Calculated properties

crystal & space group & theory & result \\
\hline
BaPtZn2Ga & Imm2 & r²SCAN & field gradient Vzz (Pt) -9.53 ×10²¹ V/m²; field gradient's asymmetry (Pt) 0.65 \\
OsI2F6 & P-1 & r2SCAN+rVV10 & field gradient Vzz (Os) 3.99 ×10²¹ V/m²; field gradient's asymmetry (Os) 0.73; quadrupole coupling size (Os) 82.9 MHz; highest NQR line (Os) 44.9 MHz \\
tetragonal SrLaPt₂ & P4/mmm & r²SCAN & field gradient Vzz (Pt) -5.03 ×10²¹ V/m² \\
tetragonal SrCaIr₂Si₂ & P4mm & r²SCAN & field gradient Vzz (Ir) 6.50 ×10²¹ V/m²; field gradient's asymmetry (Ir) 0.36; quadrupole coupling size (Ir) 128 MHz; highest NQR line (Ir) 65.5 MHz \\